Simulation summary

## Sr16MoSi7O32 [P1, #1]
DFT (PBEsol) results
density: 4.65 g/cm³
energy above competing phases: 29 meV/atom

## Ca8TiGe7O24 [P-1, #2], NM calculation
r²SCANh results
density: 5.05 g/cm³

## Au2TlBi2 [I4/mmm, #139]
DFT (r2SCAN) results
density: 12.44 g/cm³
energy above competing phases: 92 meV/atom
cohesive energy: 2.64 eV/atom
states at Fermi level: 0.41 per eV per atom

## Tb3GeSe2 [Immm, #71]
DFT (r2SCAN) results
density: 7.92 g/cm³
energy above competing phases: -24 meV/atom
states at Fermi level: 0.27 per eV per atom

## Mg2B [P-3m1, #164]
DFT (r2SCAN) results
density: 2.08 g/cm³
energy above competing phases: 22 meV/atom
cohesive energy: 3.27 eV/atom
states at Fermi level: 0.26 per eV per atom

## SrFe2(P2O7)2 [P-1, #2]
r²SCAN+U+rVV10 results
density: 3.59 g/cm³
energy above competing phases: -20 meV/atom

## TaNb8 [I4/mmm]
DFT (r2SCAN) results
density: 9.45 g/cm³
energy above competing phases: 1 meV/atom
cohesive energy: 6.60 eV/atom
states at Fermi level: 1.38 per eV per atom

## LaMn4Si2 [Cmmm]
DFT (PBEsol) results
density: 6.86 g/cm³
energy above competing phases: -14 meV/atom
states at Fermi level: 0.67 per eV per atom

## Fe3NiAs4 [Pm]
r²SCAN+rVV10 results
density: 7.89 g/cm³
energy above competing phases: 28 meV/atom
cohesive energy: 4.15 eV/atom
states at Fermi level: 0.22 per eV per atom

## Zn2SnS4 [I-42m, #121]
r²SCAN+rVV10 results
density: 4.07 g/cm³
energy above competing phases: 49 meV/atom
cohesive energy: 3.46 eV/atom

## δ′-strontium metasilicate
DFT (r2SCAN) results
density: 3.98 g/cm³
energy above competing phases: 26 meV/atom
cohesive energy: 6.24 eV/atom
measured: SrSiO3 (monoclinic, C2/c): density = 3.65 g/cm³

## CdBeTe2 [I-42d, #122]
r²SCAN+rVV10 results
density: 5.61 g/cm³
energy above competing phases: 17 meV/atom
cohesive energy: 3.01 eV/atom

## TiMn2Al5 [I4/mmm, #139]
DFT (r2SCAN) results
density: 4.18 g/cm³
energy above competing phases: -8 meV/atom
cohesive energy: 4.03 eV/atom
states at Fermi level: 0.28 per eV per atom

## Zn2TiO4 (zinc orthotitanate) [P4322, #95]
r²SCAN+rVV10 results
density: 5.39 g/cm³
energy above competing phases: 7 meV/atom
cohesive energy: 5.22 eV/atom
measured: Zn2TiO4 (spinel, Fd-3m): density = 5.32 g/cm³ (X-ray density)

## K2PtTe2 [Immm]
DFT (r2SCAN) results
density: 5.37 g/cm³
energy above competing phases: -45 meV/atom
cohesive energy: 3.35 eV/atom

## Sn (tin) [F-43m, #216], NM calculation
r²SCAN+rVV10 results
density: 5.72 g/cm³
cohesive energy: 3.43 eV/atom
states at Fermi level: 0.244 per eV per atom
measured: Sn (I41/amd): cohesive energy = 301.2 kJ/mol (sublimation enthalpy at 298 K); Sn (white tin, I41/amd): density = 7.29 g/cm³ (288 K)

## Co2ZrSn [P4/mmm]
DFT (r2SCAN) results
density: 8.43 g/cm³
energy above competing phases: 227 meV/atom
cohesive energy: 4.77 eV/atom
states at Fermi level: 0.15 per eV per atom
measured: Co2ZrSn (AlCu2Mn type, Fm-3m): density = 8.99 g/cm³ (X-ray density)

## Co23Rh24PdAs24 [Pm, #6]
DFT (r2SCAN) results
density: 10.15 g/cm³
energy above competing phases: 120 meV/atom
cohesive energy: 4.59 eV/atom
states at Fermi level: 0.52 per eV per atom

## Er3S4 [Cmmm, #65]
DFT (r2SCAN) results
density: 6.49 g/cm³
energy above competing phases: 9 meV/atom
states at Fermi level: 0.21 per eV per atom

## Nb4GaC3 [P63/mmc, #194]
DFT (r2SCAN) results
density: 7.69 g/cm³
energy above competing phases: -12 meV/atom
cohesive energy: 7.09 eV/atom
states at Fermi level: 0.28 per eV per atom

## Mn2RhGe3 [Cmmm, #65]
DFT (r2SCAN) results
density: 7.43 g/cm³
energy above competing phases: 122 meV/atom
cohesive energy: 4.11 eV/atom
states at Fermi level: 0.36 per eV per atom

## double perovskite lanthanum zinc titanate
DFT (r2SCAN) results
density: 6.54 g/cm³
energy above competing phases: -2 meV/atom
cohesive energy: 6.38 eV/atom

## Ba4ZnO [R-3m, #166]
DFT (r2SCAN) results
density: 4.36 g/cm³
energy above competing phases: 184 meV/atom
cohesive energy: 2.90 eV/atom
states at Fermi level: 0.64 per eV per atom

## Ag2InGaTe2Se2 [C2]
DFT (r2SCAN) results
density: 5.76 g/cm³
energy above competing phases: 24 meV/atom
cohesive energy: 3.00 eV/atom

## NiVTe2 [P-3m1, #164], NM calculation
DFT (r2SCAN) results
density: 7.90 g/cm³
cohesive energy: 3.57 eV/atom
states at Fermi level: 1.437 per eV per atom

## ordered Sr0.25Ca0.75O [Pm-3m, #221]
DFT (r2SCAN) results
density: 3.83 g/cm³
energy above competing phases: 45 meV/atom
cohesive energy: 5.54 eV/atom

## In5As3Se3 [Cm, #8]
r²SCAN+rVV10 results
density: 5.46 g/cm³
energy above competing phases: 6 meV/atom
cohesive energy: 3.27 eV/atom

## CuHg2GaSe4 [I-42m]
r²SCAN+rVV10 results
density: 7.05 g/cm³
energy above competing phases: 24 meV/atom
cohesive energy: 2.81 eV/atom
states at Fermi level: 0.00 per eV per atom

## Mg5ZnO6 [C2/m, #12]
DFT (r2SCAN) results
density: 4.20 g/cm³
energy above competing phases: 14 meV/atom
cohesive energy: 5.00 eV/atom

## CaCo2Si3 [I4/mmm, #139]
r²SCAN+rVV10 results
density: 4.50 g/cm³
energy above competing phases: 164 meV/atom
cohesive energy: 4.82 eV/atom
states at Fermi level: 0.53 per eV per atom

## TmIr2 [Fd-3m]
DFT (r2SCAN) results
density: 17.58 g/cm³
states at Fermi level: 0.54 per eV per atom

## LaZrSbO6 [P312, #149]
DFT (r2SCAN) results
density: 5.68 g/cm³
energy above competing phases: 50 meV/atom
cohesive energy: 6.14 eV/atom